Computed values

[RPBE-D3//r2SCAN+rVV10] 2,4-dimethyl-1,3-pentadiene adsorbed on α-cristobalite SiO2(101) with 4.9 single silanols per nm², coverage 0.61 per nm², intact (remark: the same calculation in r2SCAN+rVV10 missed its lab check): electronic adsorption energy ΔE_ads, exothermic negative = -0.69 eV
[ωB97X-D3(BJ)] addition MoO₂F₂(g) + CH₃OH(g) → Mo(OHCH₂O)(OH)F₂(g): Hirshfeld charge on Mo in the product = 0.83 e, Hirshfeld charge on C in the product = 0.08 e
[B2GP-PLYP-D3(BJ)//ωB97X-D3(BJ)] gaseous MeNO2, name: nitromethane: IP_vert = 11.66 eV, adiabatic ionisation energy = 11.20 eV, adiabatic electron affinity (AEA) = 0.15 eV
[ωB97M-V//r2SCAN+rVV10] hydroxylated anatase TiO₂(001) (4.7 terminal OH per nm²) with adsorbed SiF₄, coverage 0.78 per nm², intact (remark: not checked against measurements; distant slab atoms move, so it may depend on the cell's size; the real surface's reconstruction is left out): electronic adsorption energy ΔE_ads, exothermic negative = -1.16 eV